| formula | symmetry | case | theory | remark | work function [eV] |
|---|---|---|---|---|---|
| Mn3Sb | - | (111) surface slab, slab thickness of about 9 Å | PBEsol+SOC | - | 4.4 |
| LaRuNiGa2(1 0 0) slab | P4/nmm, no. 129 | d_slab = 4.3 Å | hybrid DFT (HSE06) | doubtful | 3.0 |
| As5P | Aem2 | sheet, 2 layers | DFT (LDA) | doubtful | 4.0 |
| Fe7Ni3 | - | (100) surface slab, thickness ≈ 13 Å, indexed as {110} in the underlying cubic cell, Ru substituted for the outermost Fe | DFT (PBEsol) | - | 4.7 |
| Y4Ru3Ni | - | (100) film, about 7 Å thick ({110} on the underlying cubic axes), with Pt for the outermost Ni | DFT (r2SCAN) | - | 3.9 |
| Ba3Pd2Ge4 | - | (110) surface slab, slab thickness of about 8 Å, indexed in the ordered cell, Pd atoms nearest the surface replaced with Zn | BEEF-vdW | - | 3.2 |
| AuSn5P4(0 0 1) slab | I4/mmm, no. 139 | d_slab = 13.8 Å | rev-vdW-DF2 | - | 4.3 |
| Ba3Sr4(1 0 1) slab | I4/mmm, no. 139 | d_slab = 4.7 Å | r2SCAN+D4 | - | 2.5 |